First-principles data

bare α-Al2O3(0001), surface Al atom (bonded to 3 O, and to C of the adsorbate; 0.7 Å above the adsorbate-free surface's top heavy atom) beside reacted SiMe3F (split into C2H6FSi (on Al and O) and CH3 (on Al)), coverage 0.73 per nm² by r2SCAN ΔSCF on r2SCAN+rVV10 geometries (remark: its lab check passed, but had no case like this; other products may be lower) -> binding energy offset of the aluminum 2p3/2 photoemission peak from the substrate's own peak -0.64 eV, initial-state component of the Al 2p3/2 binding energy shift with respect to the substrate line -0.90 eV, ΔBE_final(Al 2p3/2) vs. substrate peak 0.26 eV